{"compound": "In2Ga3P3Sb2", "space_group": "R3m", "method": "r2SCAN+D3(BJ)", "calculated band gap [eV]": 0.00}
{"compound": "CoPd5", "space_group": "R32", "system": "-3% biaxial strain in the (0001) plane", "method": "TASK", "calculated band gap [eV]": 0.00}
{"compound": "PdCo2Sn2", "space_group": "Pmma", "method": "PBEsol+DMFT", "calculated band gap [eV]": 0.00}
{"compound": "trigonal HgZn₃S₄", "space_group": "P3m1", "system": "biaxial ε∥ = +1%, (0001) plane", "method": "GW (G0W0 from r2SCAN)", "calculated band gap [eV]": 1.93}
{"compound": "orthorhombic CdAlCl₅", "space_group": "Immm", "method": "DFT-HSE06", "calculated band gap [eV]": 2.94}
{"compound": "triclinic AlGa₃TeSeS₂", "space_group": "P1", "method": "HSE06+D3", "calculated band gap [eV]": 1.81}
{"compound": "tetragonal Ti₄CrC₂N₃", "space_group": "I4mm", "method": "PBEsol+DMFT", "remark": "not the ground state", "calculated band gap [eV]": 0.00}
{"compound": "monoclinic MoOBr₂", "space_group": "C2/m", "system": "biaxial ε∥ = +2.4%, (100) plane", "method": "PBEsol+DMFT", "calculated band gap [eV]": 0.00}
{"compound": "BI3", "space_group": "P63/m", "system": "at 8 GPa", "method": "r2SCAN+D3(BJ)", "calculated band gap [eV]": 2.03}
{"compound": "tetragonal MnPd₂Al", "space_group": "I4/mmm", "system": "lattice parameters set to MnPd₂Ga values", "method": "v2-sregTM", "calculated band gap [eV]": 0.00}
{"compound": "orthorhombic AlSe", "space_group": "Pnnm", "method": "MN12-SX", "calculated band gap [eV]": 2.59}
{"compound": "trigonal Sr₂In₆Pb", "space_group": "P3̄m1", "method": "DFT-HSE06", "calculated band gap [eV]": 0.00}